formula & case & functional & remark & energy of the initial state with respect to the neutral site plus free H$_{2}$ [eV] & apparent reaction barrier measured from the isolated neutral site and gaseous H$_{2}$ [eV] & energy of the final state with respect to the neutral site plus free H$_{2}$ [eV] \\
\hline
O vacancy in the near-interface region of La-doped HfO$_{2}$/SiO$_{2}$ on Si(001) & 1.0 Å into the amorphous HfO2 from interface 2, the first interface of SiO2 with HfO2, total charge 0, reaction: the O vacancy + H2 → 2 H on its cations & RPBE & one path at one site in one model; not checked against measurements & 0.54 & 1.02 & 0.02 \\